Computed values

amorphous InGaZnO4, O atom (bonded to 2 In, 1 Ga and 1 Zn; 3.96 Å from the defect) at interstitial H (charge +1; as a hydroxyl; nearest metals Ga at 2.4 Å, In at 2.5 Å, In at 2.7 Å, In at 2.9 Å and In at 3.0 Å)
functional: LAK on r²SCAN geometries
remark: such values missed their lab check; a learned potential made the glass
¹⁷O quadrupolar coupling constant C_Q: 1.74 MHz